DFT results

With r2SCAN+U, we obtain for MgFeTiO4 (P4122, tetragonal) a bulk over shear modulus of 2.50, a longitudinal sound speed of 7.76 km/s, a transverse sound speed of 3.96 km/s, a mean sound speed of 4.44 km/s, a Debye temperature of 596 K and a minimum lattice thermal conductivity of 1.8 W/(m K).
With r2SCAN meta-GGA, we obtain for Sr2Cu4AgSb3 (P-4m2, tetragonal) a colour CIELAB (L*) of 71, a colour CIELAB (a*) of 8, a colour CIELAB (b*) of -3 and a colour CIELAB (C*) of 8.
With r2SCAN meta-GGA, we obtain for MnFe4 (I4/m, tetragonal) an interband ε2 (0.5 eV) of 42, an interband ε2 (0.75 eV) of 29, an interband ε2 (1 eV) of 28, an interband ε2 (1.25 eV) of 20, an interband ε2 (1.5 eV) of 16 and an interband ε2 (2 eV) of 15.
With r2SCAN+rVV10, we obtain for CsRbNaP (P-3m1, trigonal) a nearest neighbours (Na–P) of 3.05 Å, a nearest neighbours (Rb–Na) of 3.51 Å and a nearest neighbours (Cs–P) of 3.62 Å.